We ran B3PW91 on CsRbNa₂Zn₂S₄ [C2] (remark: doubtful: it includes the strain energy of another functional's geometry) and found that its CsNaZnS₂–RbNaZnS₂ mixing energy (C2/c endmembers as reference) is 2.007 meV/atom. When InGa₂TeSe₂ [Cm] is calculated with MACE-MPA-0+D3(BJ) (machine-learned potential) (remark: without LO-TO splitting), the highest optical phonon frequency at Γ is 271 cm-1.